VPtSe4 [P2/m] by DFT-LDA (remark: doubtful: it includes the strain energy of another functional's geometry) -> formation energy -0.4 eV/atom
RuNiCu₄Al₆ [P2/m] by GGA-PBEsol -> formation energy -0.3 eV/atom
8H-SiC, initial structure: P63mc, variant 1 by PET-OMAD-S (machine-learned potential) -> formation energy -0.3 eV/atom [measured: SiC (phase not stated): formation enthalpy -65.3 kJ/mol (298 K, marked uncertain)]
FeB-type LaSi by PET-OMat-S (machine-learned potential) -> formation energy -0.7 eV/atom [measured: formation enthalpy -130 kJ/mol (298 K)]
Ga₃PAs₂ [P3m1] by AM05 -> formation energy -0.4 eV/atom
Bi₂O₃ [P3̄m1] by MACE-MPA-0 (machine-learned potential) -> formation energy -1.3 eV/atom [measured: Bi2O3 (P21/c): formation enthalpy -577 kJ/mol (298 K)]
TaWMo₂C₄ [P6̄m2] by PET-MAD-S 1.6 (machine-learned potential) -> formation energy -0.1 eV/atom
CdAg₂Sn [Fm3̄m] by GGA-PBEsol -> formation energy 0.0 eV/atom
Pb₆HgZnSe₈ [P2/m] by MACE-MPA-0 (machine-learned potential) -> formation energy -0.5 eV/atom
PbSnBr₆ [R3] by r2SCAN+D3(BJ) (remark: doubtful: it includes the strain energy of another functional's geometry) -> formation energy -1.1 eV/atom
RuNiCo [Imm2] by GGA-PBE -> formation energy 0.1 eV/atom
In₂Al₅PAs₆ [Cm] by r2SCAN+D3(BJ) (remark: doubtful: it includes the strain energy of another functional's geometry) -> formation energy -0.5 eV/atom
CoIrSi₂ [P4/mmm] by r2SCAN meta-GGA (remark: doubtful: it includes the strain energy of another functional's geometry) -> formation energy -0.3 eV/atom
Ba₃ZrTi₂O₉ [P3̄m1] by GGA-PBEsol -> formation energy -3.3 eV/atom
B₅P₃Sb₂ [R3m] by PET-OMAD-S (machine-learned potential) -> formation energy 0.0 eV/atom
Er₂V₁₇B₃ [R3̄m] by GGA-PBE -> formation energy 0.0 eV/atom